Calculated properties

formula  symmetry  method  C46 [GPa]
La2Mg3Pd2  C2/m  r²SCAN  3.1